Calculated properties

## V_Ga near the interface of SiO$_2$ on the polar faces of GaN, 3.3 Å deep in GaN, interface 1, Ga-face (0001) GaN/SiO$_2$
DFT-HSE06 results
remark: one site in one model; one charge is only metastable; the defect moves or rebonds away from this site; this method missed its lab check
defect transition level (+4/+3) above E$_V$ of GaN: -0.20 eV

## V_N–H complex near the Al$_2$O$_3$/GaN(0001) interface, 4.1 Å deep in GaN, interface 1, Ga-face (0001) GaN/Al$_2$O$_3$
HISS results
remark: one site in one model; a metastable level in HSE06; the passivant doesn't stay bonded at the defect; its depth differs with its charge; the same calculation in HSE06 missed its lab check
defect transition level (+4/+3) above E$_V$ of GaN: 0.82 eV

## P_Si substituent at a Si dangling-bond site with three N back-bonds near the Si$_3$N$_4$/polar-GaN interfaces, 5.1 Å into amorphous Si$_3$N$_4$ from interface 2 (N face, (000$\bar{1}$), of GaN)
TASK results
remark: one site in one model; a metastable level in HSE06; the glass itself may hold the carrier; the defect moves or rebonds away from this site; the same calculation in HSE06 missed its lab check
defect transition level (+2/+1) above E$_V$ of GaN: 0.84 eV